CoLi2F5 (C2/c, No. 15) by r2SCAN+U -> n-type DOS effective mass 38 m_e, effective density of states in the conduction band at 300 K 5.9e+21 cm^-3, E(next same-spin CB) − E(lowest CB) 0.00 eV, effective mass (holes) 25 m_e, effective hole mass for density of states calculations 17 m_e, effective density of states in the valence band at 300 K 1.8e+21 cm^-3
γ-BiB3O6 (P21/c) by DFT-r2SCAN -> n-type DOS effective mass 3.2 m_e, effective density of states in the conduction band at 300 K 1.4e+20 cm^-3, ΔE to next CB 0.10 eV, effective mass (holes) 2.7 m_e, effective hole mass for density of states calculations 4.7 m_e, effective density of states in the valence band at 300 K 2.5e+20 cm^-3